formula & symmetry & case & theory & remark & result & observed \\
\hline
hexagonal delafossite ScCuO2 & - & tungsten dopant on a scandium site (W_Sc), W doping level: 12.5% & r2SCAN & - & unit cell dimension a 3.220 Å; c-axis lattice parameter 11.43 Å; average distance from the dopant site to its 6 nearest neighbors 2.133 Å; atomic volume change ΔΩ/Ω0 -0.012 % & - \\
NbMoSi2C4 & P3m1 & aluminum dopant on a molybdenum site (Al_Mo), 1 of 4 replaced & r2SCAN & - & unit cell dimension a 3.178 Å; c-axis lattice parameter 10.93 Å; average distance from the dopant site to its 4 nearest neighbors 2.013 Å; atomic volume change ΔΩ/Ω0 -0.256 % & - \\
rock-salt SnSe & Fm-3m & Be substituting for Sn, 1 in 27 & r2SCAN & doubtful: the cells may differ in a second way, such as a distortion that only some of them made, so their differences needn't come from the stated change & unit cell dimension a 6.046 Å; atomic volume change ΔΩ/Ω0 2.045 % & - \\
Bi2S2Te & Cm & - & HSE06+D3 & - & unit cell dimension a 7.131 Å; unit-cell parameter b 4.116 Å; c-axis lattice parameter 10.10 Å; mass density 7.032 g/cc; mean NN distance 2.884 Å; average distance d_avg from S to the 3 nearest atoms 2.853 Å & - \\
tantalum tungsten carbide (Ta3W2C5) & Immm & - & r2SCAN & - & unit cell dimension a 3.126 Å; unit-cell parameter b 4.428 Å; c-axis lattice parameter 15.62 Å; mass density 14.91 g/cc; mean NN distance 2.201 Å; shortest interatomic distance d_min 2.190 Å & - \\
Mg2Cd6S3Se5 & Cm & antimony dopant on a magnesium site (Sb_Mg) (site 1 of 2), 1 of 4 replaced & r2SCAN & - & unit cell dimension a 28.81 Å; unit-cell parameter b 4.274 Å; c-axis lattice parameter 7.371 Å; average distance from the dopant site to its 4 nearest neighbors 2.846 Å; atomic volume change ΔΩ/Ω0 1.835 % & - \\
Zr3GeO8 & I-42m & - & r2SCAN & - & unit cell dimension a 5.019 Å; c-axis lattice parameter 10.49 Å & a = 5.005, c = 10.55 Å (neutron diffraction) \\
tungsten molybdenum sulfide (WMoS4) & Cm & - & r2SCAN+D3(BJ) & - & unit cell dimension a 12.45 Å; unit-cell parameter b 3.172 Å; c-axis lattice parameter 5.495 Å; mass density 6.312 g/cc; mean NN distance 2.400 Å; β angle of the conventional unit cell 98.47 ° & - \\
intermetallic EuZnAl3 & F222 & - & PBEsol & - & unit cell dimension a 5.937 Å; unit-cell parameter b 5.958 Å; c-axis lattice parameter 11.15 Å; mass density 5.022 g/cc; mean NN distance 2.695 Å; average distance d_avg from Zn to the 8 nearest atoms 2.785 Å & - \\
Hf4S3Se5 & P3m1 & - & r2SCAN+D3(BJ) & - & unit cell dimension a 3.709 Å; c-axis lattice parameter 24.32 Å & - \\
intermetallic La2Ir2Ni & C2/m & silver dopant on an iridium site (Ag_Ir), 1 of 12 replaced & r2SCAN & - & unit cell dimension a 7.123 Å; unit-cell parameter b 8.690 Å; c-axis lattice parameter 4.302 Å; average distance from the dopant site to its 10 nearest neighbors 2.981 Å; atomic volume change ΔΩ/Ω0 0.949 % & - \\
platinum silver telluride (Pt3Ag3Te8) & R-3m & iodine dopant on a tellurium site (I_Te) (next to 1 Ag and 3 Pt), 1 of 16 replaced & r2SCAN & - & unit cell dimension a 8.212 Å; c-axis lattice parameter 20.01 Å; average distance from the dopant site to its 4 nearest neighbors 3.050 Å; atomic volume change ΔΩ/Ω0 0.806 % & - \\